DFT results

With PET-OMAD-S+D3(BJ) (machine-learned potential), we obtain for In6SSe5 (P3m1, trigonal) a shear modulus (Hill average) of 18.65 GPa, a Young's modulus (Hill average) of 47.73 GPa, an elastic constant C11 of 72.79 GPa, an elastic constant C12 of 25.81 GPa, an elastic constant C13 of 19.18 GPa and an elastic constant C33 of 55.33 GPa.
With SevenNet-0+D3(BJ) (machine-learned potential), we obtain for Ag2MnO6Te (R3, rhombohedral) a shear modulus (Hill average) of 14.27 GPa, a Young's modulus (Hill average) of 40.67 GPa, an elastic constant C11 of 154.5 GPa, an elastic constant C12 of 84.42 GPa, an elastic constant C13 of 62.27 GPa and an elastic constant C33 of 107.3 GPa.
Calculations on BaNaSbZn (F-43m, cubic) with PET-OMat-S+D3(BJ) (machine-learned potential) yield a shear modulus (Hill average) of 11.55 GPa, a Young's modulus (Hill average) of 30.27 GPa, an elastic constant C11 of 42.99 GPa, an elastic constant C12 of 18.48 GPa, an elastic constant C44 of 11.10 GPa and a Poisson's ratio (Hill average) of 0.311.
Calculations on CuPd2Sc3 (P-3m1, trigonal) with MACE-MPA-0 (machine-learned potential) yield a shear modulus (Hill average) of 36.37 GPa, a Young's modulus (Hill average) of 96.10 GPa, an elastic constant C11 of 140.4 GPa, an elastic constant C12 of 65.75 GPa, an elastic constant C13 of 62.44 GPa and an elastic constant C33 of 143.2 GPa.
Calculations on LaLuH2O2S2 (Pm) with MACE-MPA-0 (machine-learned potential) yield a shear modulus (Hill average) of 24.10 GPa, a Young's modulus (Hill average) of 64.21 GPa, a Poisson's ratio (Hill average) of 0.332, a longitudinal speed of sound in a polycrystal of 4.314 km/s, a transverse speed of sound in a polycrystal of 2.162 km/s and an elastic Debye temperature of 283.1 K.
With SevenNet-l3i5 (machine-learned potential), we obtain for LaBi2 (Cmce) a shear modulus (Hill average) of 14.62 GPa, a Young's modulus (Hill average) of 39.83 GPa, an energy relative to the Cmcm structure of 24.65 meV/atom, a Poisson's ratio (Hill average) of 0.362, a longitudinal speed of sound in a polycrystal of 2.726 km/s and a transverse speed of sound in a polycrystal of 1.266 km/s.
With PET-OMAD-S (machine-learned potential), we obtain for ScTe4Y (C2/m, monoclinic) a shear modulus (Hill average) of 25.55 GPa, a Young's modulus (Hill average) of 65.56 GPa, a highest zone-centre vibration of the computed cell of 207.8 cm⁻¹, an energy relative to the C2/c order of -2.212 meV/atom, a Poisson's ratio (Hill average) of 0.283 and a longitudinal speed of sound in a polycrystal of 3.617 km/s.
Calculations on Al6MnSn2 (P-62m, hexagonal) with MACE-MPA-0 (machine-learned potential) yield a shear modulus (Hill average) of 9.95 GPa, a Young's modulus (Hill average) of 28.36 GPa, an elastic constant C11 of 78.51 GPa, an elastic constant C12 of 68.37 GPa, an elastic constant C13 of 49.91 GPa and an elastic constant C33 of 78.96 GPa.
With MACE-MPA-0 (machine-learned potential), we obtain for CrCo3 (Pmmn) (on the lattice of CrRu3) a shear modulus (Hill average) of 51.38 GPa, a Young's modulus (Hill average) of 112.1 GPa, a Poisson's ratio (Hill average) of 0.091, a longitudinal speed of sound in a polycrystal of 4.028 km/s, a transverse speed of sound in a polycrystal of 2.703 km/s and an elastic Debye temperature of 369.1 K.
With r2SCAN meta-GGA, we obtain for Mg2O6TaY (R3, rhombohedral) a shear modulus (Hill average) of 82.27 GPa, a Young's modulus (Hill average) of 208.9 GPa, an elastic constant C11 of 283.3 GPa, an elastic constant C12 of 119.8 GPa and an elastic constant C13 of 83.76 GPa.
Calculations on CoMn3Ta2 (R-3m, rhombohedral) with SevenNet-0 (machine-learned potential) yield a shear modulus (Hill average) of 36.91 GPa, a Young's modulus (Hill average) of 104.0 GPa, an elastic constant C11 of 264.1 GPa, an elastic constant C12 of 182.2 GPa, an elastic constant C13 of 148.3 GPa and an elastic constant C33 of 238.3 GPa.
With PET-OMat-S (machine-learned potential), we obtain for Pt5Ta (C2/m, monoclinic) a shear modulus (Hill average) of 93.65 GPa, a Young's modulus (Hill average) of 249.4 GPa, a Poisson's ratio (Hill average) of 0.332, a longitudinal speed of sound in a polycrystal of 4.284 km/s, a transverse speed of sound in a polycrystal of 2.151 km/s and an elastic Debye temperature of 286.1 K.
With PET-OMAD-S (machine-learned potential), we obtain for AgBiIn (R3m, rhombohedral) a shear modulus (Hill average) of 7.98 GPa, a Young's modulus (Hill average) of 22.96 GPa, an elastic constant C11 of 71.69 GPa, an elastic constant C12 of 49.53 GPa, an elastic constant C13 of 58.60 GPa and an elastic constant C33 of 84.76 GPa.
Calculations on B2Mn5 (C2/c, monoclinic) with PET-OMat-S (machine-learned potential) yield a shear modulus (Hill average) of 105.2 GPa, a Young's modulus (Hill average) of 268.2 GPa, a highest zone-centre vibration of the computed cell of 691.5 cm⁻¹, a Poisson's ratio (Hill average) of 0.274, a longitudinal speed of sound in a polycrystal of 6.737 km/s and a transverse speed of sound in a polycrystal of 3.759 km/s.
With PET-OMAD-S+D3(BJ) (machine-learned potential), we obtain for GaAlSb2 (Pmm2) a shear modulus (Hill average) of 27.91 GPa, a Young's modulus (Hill average) of 71.57 GPa, a highest zone-centre vibration of the computed cell of 347.1 cm⁻¹, an energy relative to the P-4m2 order with 22% unlike pairs of 1.267 meV/atom, a Poisson's ratio (Hill average) of 0.282 and a Vickers hardness (empirical estimate) of 4.215 GPa. In experiments on Al0.5Ga0.5Sb (alloy, F-43m), the Knoop hardness is 335 kgf/mm² (polycrystal).
Calculations on C4Ga4Si (P63mc, hexagonal) (same cell size and shape as Al4SiC4) with SevenNet-l3i5 (machine-learned potential) yield a shear modulus (Hill average) of 85.26 GPa, a Young's modulus (Hill average) of 222.5 GPa, an elastic constant C11 of 327.9 GPa, an elastic constant C12 of 151.8 GPa, an elastic constant C13 of 111.7 GPa and an elastic constant C33 of 311.1 GPa.
With SevenNet-0 (machine-learned potential), we obtain for CoIr3Ru2 (Amm2, orthorhombic) a shear modulus (Hill average) of 59.47 GPa, a Young's modulus (Hill average) of 167.4 GPa, a Poisson's ratio (Hill average) of 0.408, a longitudinal speed of sound in a polycrystal of 4.778 km/s, a transverse speed of sound in a polycrystal of 1.886 km/s and an elastic Debye temperature of 264.8 K.
With PET-OMAD-S (machine-learned potential), we obtain for Zr3Zn4Si2 (P-62m) a shear modulus (Hill average) of 46.98 GPa, a Young's modulus (Hill average) of 124.6 GPa, an elastic constant C11 of 158.9 GPa, an elastic constant C12 of 77.65 GPa, an elastic constant C13 of 115.6 GPa and an elastic constant C33 of 154.0 GPa.
With SevenNet-0 (machine-learned potential), we obtain for Ca3CoC4 (C2/m) (remark: doubtful: it relaxed to a cell whose proportions differ from the given one's by over 8%) a shear modulus (Hill average) of 24.50 GPa, a Young's modulus (Hill average) of 65.10 GPa, a Poisson's ratio (Hill average) of 0.329, a longitudinal speed of sound in a polycrystal of 5.665 km/s, a transverse speed of sound in a polycrystal of 2.863 km/s and an elastic Debye temperature of 381.0 K.
Calculations on 1T-titanium disulphide with r²SCAN+D3(BJ) yield a shear modulus (Hill average) of 32.25 GPa, a Young's modulus (Hill average) of 77.78 GPa, an energy relative to the C2/m structure of -205.2 meV/atom and a Poisson's ratio (Hill average) of 0.206.
Calculations on Fe6GeZn (P4/mmm, tetragonal) with PET-OMat-S (machine-learned potential) yield a shear modulus (Hill average) of 55.62 GPa, a Young's modulus (Hill average) of 147.1 GPa, an elastic constant C11 of 164.7 GPa, an elastic constant C12 of 122.4 GPa, an elastic constant C13 of 124.7 GPa and an elastic constant C33 of 165.8 GPa.
With PET-OMat-S+D3(BJ) (machine-learned potential), we obtain for In2La2S5Se (Cm, monoclinic) a shear modulus (Hill average) of 14.26 GPa, a Young's modulus (Hill average) of 38.40 GPa and a Poisson's ratio (Hill average) of 0.346.
With MACE-MPA-0 (machine-learned potential), we obtain for CoLa2N3 (Immm, orthorhombic) (remark: doubtful: the cell is unstable against strain in DFT) a shear modulus (Hill average) of 61.08 GPa, a Young's modulus (Hill average) of 160.4 GPa, a Poisson's ratio (Hill average) of 0.314, a longitudinal speed of sound in a polycrystal of 5.601 km/s, a transverse speed of sound in a polycrystal of 2.919 km/s and an elastic Debye temperature of 397.6 K.
Calculations on CGaV2 MAX phase with MACE-MPA-0 (machine-learned potential) yield a shear modulus (Hill average) of 95.08 GPa, a Young's modulus (Hill average) of 241.7 GPa, an elastic constant C11 of 325.4 GPa, an elastic constant C12 of 119.9 GPa, an elastic constant C13 of 126.2 GPa and an elastic constant C33 of 214.9 GPa.
With DFT (PBEsol), we obtain for rubidium azide (RbN3) (R-3m, rhombohedral) a shear modulus (Hill average) of 3.90 GPa, a Young's modulus (Hill average) of 10.82 GPa, an elastic constant C11 of 19.59 GPa, an elastic constant C12 of 9.49 GPa and an elastic constant C13 of 14.44 GPa.
With PET-OMat-S (machine-learned potential), we obtain for Au4RhSc5 (P4/mmm, tetragonal) a shear modulus (Hill average) of 34.32 GPa, a Young's modulus (Hill average) of 93.19 GPa, an elastic constant C11 of 136.2 GPa, an elastic constant C12 of 94.56 GPa, an elastic constant C13 of 95.79 GPa and an elastic constant C33 of 137.6 GPa.
Calculations on As2Ga5P2Sb (R3m, rhombohedral) with GFN1-xTB (tight binding) yield a shear modulus (Hill average) of 26.83 GPa, a Young's modulus (Hill average) of 70.14 GPa, an elastic constant C11 of 98.50 GPa, an elastic constant C12 of 47.40 GPa, an elastic constant C13 of 33.85 GPa and an elastic constant C33 of 118.4 GPa.
Calculations on LaTiZr6 (P-6m2, hexagonal) with MACE-MPA-0 (machine-learned potential) yield a shear modulus (Hill average) of 19.94 GPa, a Young's modulus (Hill average) of 54.87 GPa, an elastic constant C11 of 94.96 GPa, an elastic constant C12 of 70.93 GPa, an elastic constant C13 of 49.47 GPa and an elastic constant C33 of 134.0 GPa.
With PET-OMAD-S (machine-learned potential), we obtain for Cu2In2SSe2Te (P1, triclinic) a shear modulus (Hill average) of 20.32 GPa, a Young's modulus (Hill average) of 54.66 GPa, a Poisson's ratio (Hill average) of 0.345, a longitudinal speed of sound in a polycrystal of 3.879 km/s, a transverse speed of sound in a polycrystal of 1.885 km/s and an elastic Debye temperature of 217.2 K.
Calculations on Ba2O9PbScTi2 (P-3m1, trigonal) with MACE-MPA-0 (machine-learned potential) yield a shear modulus (Hill average) of 71.78 GPa, a Young's modulus (Hill average) of 183.1 GPa, an elastic constant C11 of 237.6 GPa, an elastic constant C12 of 87.11 GPa, an elastic constant C13 of 84.26 GPa and an elastic constant C33 of 238.5 GPa.
With PET-OMat-S (machine-learned potential), we obtain for AlFe3Ta2 (P4/mmm, tetragonal) a shear modulus (Hill average) of 82.69 GPa, a Young's modulus (Hill average) of 217.9 GPa, an elastic constant C11 of 294.9 GPa, an elastic constant C12 of 161.6 GPa, an elastic constant C13 of 142.0 GPa and an elastic constant C33 of 313.9 GPa.
Calculations on CoCrPd6 (P4/mmm, tetragonal) with PET-OMat-S (machine-learned potential) (remark: not the ground state) yield a shear modulus (Hill average) of 65.49 GPa, a Young's modulus (Hill average) of 164.5 GPa, an elastic constant C11 of 223.8 GPa, an elastic constant C12 of 26.52 GPa, an elastic constant C13 of 85.69 GPa and an elastic constant C33 of 167.5 GPa.